Calculations on Ge5Si7 (No. 8) with DFT-LDA (remark: doubtful) yield a mean electron effective mass of 0.28 electron masses.
With GGA-PBEsol, we obtain for tetragonal Ruddlesden-Popper Sr3Hf2O7 (at 4.5 GPa) a mean electron effective mass of 0.48 electron masses.
With r²SCAN, we obtain for AuBr (No. 141) a mean electron effective mass of 0.83 electron masses.
With GGA-PBEsol, we obtain for Ba2SnTiO6 (No. 99) a mean electron effective mass of 0.51 electron masses.
With PBEsol+U, we obtain for ordered Sn0.5Si0.5O2 (No. 216) a mean electron effective mass of 0.48 electron masses.
With GGA-PBEsol, we obtain for ordered CdSe0.25Te0.75 (No. 25) (-1.5% biaxial strain in the (100) plane) a mean electron effective mass of 0.05 electron masses.
With GGA-PBEsol, we obtain for AgCrS2 (R3m) (+0.75% uniaxial strain along [1-100]) (remark: doubtful) a mean electron effective mass of 0.68 electron masses.
With WC, we obtain for ordered Mo0.5W0.5O3 (No. 99) (+2.4% biaxial strain in the (110) plane) (remark: doubtful: the cells may differ in a second way, such as a distortion that only some of them made, so their differences needn't come from the stated change) a mean electron effective mass of 0.47 electron masses.
With r²SCAN, we obtain for Ga2NbSbO8 (Cm) a mean electron effective mass of 0.45 electron masses.
With r²SCAN, we obtain for Sc3C2I (P-3m1) a mean electron effective mass of 0.50 electron masses.
With r²SCAN, we obtain for Sc2AlN3 (No. 71) (+3% biaxial strain in the (001) plane, other dimensions held) (remark: doubtful) a mean electron effective mass of 0.36 electron masses.
With mBJ, we obtain for ScB4Al3N8 (No. 6) a mean electron effective mass of 1.47 electron masses.
Experimentally, unstrained TiO2 (anatase, I41/amd) has an electron mass of 1 m_e (approximate). Calculations on TiO2 (No. 62) (+3% biaxial strain in the (001) plane) with DFT-LDA yield a mean electron effective mass of 0.88 electron masses.
Calculations on M-YNbO4 (+2.25% uniaxial strain along [001], other dimensions held) with vdW-DF (remark: doubtful) yield a mean electron effective mass of 2.23 electron masses.
With GGA-PBE, we obtain for orthorhombic CsPbBr3 (Pnma) (+1% uniaxial strain along [100]) (remark: doubtful: the result may have an error that comes from the set-up or the analysis) a mean electron effective mass of 0.68 electron masses.
Calculations on GeTi3O8 (No. 160) (+3.6% biaxial strain in the (0001) plane, other dimensions held) with GFN1-xTB (tight binding) (remark: doubtful) yield a mean electron effective mass of 2.45 electron masses.
With GGA-PBEsol, we obtain for Au8O3S (P-42m) (+1.6% biaxial strain in the (001) plane) a mean electron effective mass of 0.61 electron masses.
Calculations on PX-phase PbTiO3 with DFT-LDA yield a mean electron effective mass of 1.07 electron masses.
Calculations on ordered Hf0.5Ti0.5O2 (No. 12) (-1.6% biaxial strain in the (001) plane) with rev-vdW-DF2 yield a mean electron effective mass of 0.85 electron masses.
With r²SCAN, we obtain for In2ScAlN4 (No. 8) (+1% uniaxial strain along [100]) a mean electron effective mass of 0.21 electron masses.
Calculations on Ga2GeSiO7 (No. 8) with DFT-LDA yield a mean electron effective mass of 0.32 electron masses.
With vdW-DF2, we obtain for Ba3Hf2SnO9 (No. 47) (on the lattice of Ba3Ti2SnO9) a mean electron effective mass of 0.43 electron masses.
With r²SCAN, we obtain for YSc2AlN4 (No. 8) (-0.75% biaxial strain in the (100) plane) a mean electron effective mass of 0.30 electron masses.
With GGA-PBEsol, we obtain for LaBiAl2O6 (No. 164) (on the lattice of LaYAl2O6) a mean electron effective mass of 0.46 electron masses.
With GGA-PBEsol, we obtain for ordered MgTe0.25Se0.75 (No. 160) a mean electron effective mass of 0.18 electron masses.
With r²SCAN, we obtain for LiInPI (No. 160) a mean electron effective mass of 0.41 electron masses.
Calculations on ordered In0.25Ga0.75N (No. 6) with MS2 yield a mean electron effective mass of 0.09 electron masses.
In the lab, PbBi4Te7 (P-3m1) shows an electron mass of 0.29 m_e (298 K, effective carrier mass, strongly degenerate n-type, plasma-edge reflectivity). With GLLB-SC, we obtain for kochkarite (PbBi4Te7) (P-3m1) (+2.4% uniaxial strain along [11-20]) a mean electron effective mass of 0.14 electron masses.
Calculations on Si2N2O (No. 36) with GGA-PBE yield a mean electron effective mass of 0.46 electron masses.
With GGA-PBEsol, we obtain for MgCdZn2O4 (No. 156) (-3% uniaxial strain along [1-100]) a mean electron effective mass of 0.14 electron masses.
With GLLB-SC, we obtain for Ga2AlN3 (No. 36) (-1.6% biaxial strain in the (001) plane) a mean electron effective mass of 0.25 electron masses.
Calculations on ordered Si0.5Ge0.5 (No. 44) (-0.5% biaxial strain in the (010) plane) with GFN1-xTB (tight binding) (remark: doubtful: the gap is so narrow that the bands may be inverted) yield a mean electron effective mass of 0.26 electron masses.